Simulation summary

DFT (r2SCAN) predicts that SrPt$_{6}$Ga$_{4}$ [P$\bar{6}$m2] has a Fermi-level density of states of 0.35 per eV per atom.
DFT (r2SCAN) predicts that Sc$_{6}$AuIn$_{3}$ [P2$_{1}$/m] has a Fermi-level density of states of 0.55 per eV per atom.
DFT (r2SCAN) gives Mn$_{2}$Pd$_{8}$Sn [C2/m] a Fermi-level density of states of 0.34 per eV per atom.
DFT (r2SCAN) gives Fe$_{2}$RhIr$_{6}$ [P$\bar{1}$] a Fermi-level density of states of 0.91 per eV per atom.
DFT (r2SCAN) predicts that CaAg$_{4}$Au [F$\bar{4}$3m] has a Fermi-level density of states of 0.36 per eV per atom.
r2SCAN+rVV10 gives RbCr$_{5}$Te$_{8}$ [C2/m] a Fermi-level density of states of 0.23 per eV per atom.
DFT (r2SCAN) gives La2ZnSn2 [C2/m] a Fermi-level density of states of 0.19 per eV per atom.
DFT (r2SCAN) predicts that Ru$_{2}$Zn$_{2}$Ge [P4/mbm] has a Fermi-level density of states of 0.54 per eV per atom.
DFT (r2SCAN) gives CaRhPd$_{2}$Ga$_{4}$ [R$\bar{3}$m] a Fermi-level density of states of 0.44 per eV per atom.
DFT (r2SCAN) predicts that Sc$_{6}$IrTe$_{2}$ [P$\bar{6}$2m] has a Fermi-level density of states of 0.93 per eV per atom.
DFT (r2SCAN) predicts that Sc2TiPd5 [Pbam] has a Fermi-level density of states of 0.65 per eV per atom.
DFT (r2SCAN) predicts that V$_{6}$Mn$_{5}$Ru [Immm] has a Fermi-level density of states of 0.50 per eV per atom.
DFT (r2SCAN) gives CaIrGe$_{2}$ [Cmcm] a Fermi-level density of states of 0.40 per eV per atom.
DFT (r2SCAN) gives Pd$_{5}$Zn$_{2}$In [Pbam] a Fermi-level density of states of 0.25 per eV per atom.
DFT (r2SCAN) predicts that Li3NpTi2Se6 [C2/m] has a Fermi-level density of states of 0.19 per eV per atom.
DFT (r2SCAN) predicts that MnPd$_{4}$Au$_{2}$ [P1] has a Fermi-level density of states of 0.36 per eV per atom.
DFT (r2SCAN) gives Y$_{3}$ScRu$_{8}$ [R3m] a Fermi-level density of states of 0.86 per eV per atom.
DFT (r2SCAN) predicts that YAl [Cmcm] has a Fermi-level density of states of 0.64 per eV per atom.
DFT (r2SCAN) gives CuZn$_{4}$Al [Fmmm] a Fermi-level density of states of 0.22 per eV per atom.
DFT (r2SCAN) gives ZrCu$_{8}$In$_{3}$ [P3m1] a Fermi-level density of states of 0.32 per eV per atom.
DFT (r2SCAN) predicts that TaMnCo$_{4}$ [F$\bar{4}$3m] has a Fermi-level density of states of 0.85 per eV per atom.
DFT (r2SCAN) gives LiEuBO$_{3}$ [C2/m] a Fermi-level density of states of 0.029 per eV per atom.
DFT (r2SCAN) gives NdRhGe [Pnma] a Fermi-level density of states of 0.57 per eV per atom.
DFT (r2SCAN) predicts that Zr$_{2}$Ga$_{2}$Al [P4/mbm] has a Fermi-level density of states of 0.31 per eV per atom.
DFT (r2SCAN) predicts that elemental rhodium (Rh) [Cmcm] has a Fermi-level density of states of 1.47 per eV per atom.
DFT (r2SCAN) gives Ba3Mg4Zn4 [Immm] a Fermi-level density of states of 0.72 per eV per atom.
DFT (r2SCAN) predicts that MgPt$_{2}$In$_{4}$ [R$\bar{3}$m] has a Fermi-level density of states of 0.39 per eV per atom.
DFT (r2SCAN) predicts that Y$_{2}$Pt$_{2}$Ag [P4/mbm] has a Fermi-level density of states of 0.52 per eV per atom.
DFT (r2SCAN) gives MnRhPtCu [Pmmm] a Fermi-level density of states of 0.68 per eV per atom.
r2SCAN+rVV10 predicts that PdVSe$_{4}$ [Cm] has a Fermi-level density of states of 0.15 per eV per atom.
DFT (r2SCAN) gives Ag5Zn2Ga5 [C2/m] a Fermi-level density of states of 0.27 per eV per atom.
DFT (r2SCAN) gives Ca$_{2}$ZnAl$_{7}$ [P$\bar{4}$m2] a Fermi-level density of states of 0.22 per eV per atom.